DFT results

According to DFT-PBEsol, Ag2InBS4 (I-4, #82) has a volume of 20 Å³/atom. According to DFT-PBEsol, NbW3RuC5 (niobium tungsten ruthenium carbide) (P3m1, #156) has a bulk modulus of 370 GPa. At the PET-OMat-S (machine-learned potential) level, D019 Fe3Ga (-0.8% (10-10) biaxial strain) (remark: without LO-TO splitting) shows a highest zone-center phonon frequency of 288 cm-1. At the r²SCAN+SOC level, Ti3Ta3C2N4 (P3m1, #156) shows a volume of 10 Å³/atom. At the BEEF-vdW level, CuPt-type In0.5Al0.5P (under 6 GPa) shows a volume of 22 Å³/atom. At the DFT-PBEsol level, the Pd-Sn compound PdSn4 (Ccce, #68) (keeping the AuSn4 lattice) shows a density of states within about 0.2 eV of the Fermi level of 0.340 states/eV per atom. Measurements on VB (Cmcm) find a formation enthalpy of -138.49 kJ/mol (298 K). At the SCAN+rVV10 level, VB (vanadium boride) (I41/amd, #141) shows a formation energy of -0.9 eV/atom. According to DFT-PBEsol, Ag3VSe4 (silver vanadium selenide) (P-43m, #215) (remark: doubtful) has a mean electronic relative permittivity of 7.112, a mean lattice thermal conductivity at 300 K of 2.054 W/(m K), a mean lattice thermal conductivity at 300 K with a single isotope of each element of 2.061 W/(m K) and a long-wavelength refractive index (mean over directions) of 2.667.